Compound	Symmetry	Method	Result
CaS2O7 (calcium pyrosulfate)	No. 2	r²SCAN	electronic permittivity 2.10; ionic permittivity 2.28; refractive index 1.45; birefringence 0.029; reflectance below the gap 0.034; electronic polarisability 10.8 Å³ per formula unit
Ca3 Lu4 O9	No. 146	HSE	electronic permittivity 3.49; refractive index 1.87; birefringence 0.013; reflectance below the gap 0.091; electronic polarisability 24.9 Å³ per formula unit
Ge1 Na2 S3	No. 14	HSE	electronic permittivity 3.84; refractive index 1.96; birefringence 0.087; reflectance below the gap 0.105; electronic polarisability 16.3 Å³ per formula unit
Ba2TiSnO6	Fm-3m	r²SCAN	electronic permittivity 4.87; ionic permittivity 25.0; refractive index 2.21; birefringence 0.000; reflectance below the gap 0.142; electronic polarisability 18.0 Å³ per formula unit